Computed values

With HSE06, we obtain for orthorhombic Ti3O3N2 in Cmcm a formation energy of -2.50 eV per atom.